DFT results

r2SCAN+D3(BJ) gives the (001) surface of V3B3C [Cmcm] (5.9 Å film) an electron work function of 4.60 eV.
HSE06 predicts that K$_3$WS$_4$(001) [I-43m] (15.2 Å slab) has an electron work function of 3.07 eV.
PBEsol predicts that La$_4$AgIn(110) [P4/mmm] (8.3 Å slab) has an electron work function of 3.20 eV.
BEEF-vdW gives CoNi$_3$Cu$_2$(11-20) [P3m1] (7.4 Å slab) an electron work function of 4.56 eV.
LDA predicts that YAu$_2$Ga$_2$(100) [I4/mmm] (4.0 Å slab) has an electron work function of 4.61 eV.
HSE03 gives ordered Pt$_3$Ge$_{1.5}$Si$_{0.5}$(010) [Amm2] (7.0 Å slab) an electron work function of 4.92 eV.
HSE03+SOC gives the (110) surface of Sc3Ir2Cu [P4/mmm] (8.9 Å film) an electron work function of 3.91 eV.
r²SCAN predicts that Hf$_3$Mn$_2$Pd(101) [P4/mmm] (9.0 Å slab) has an electron work function of 3.56 eV.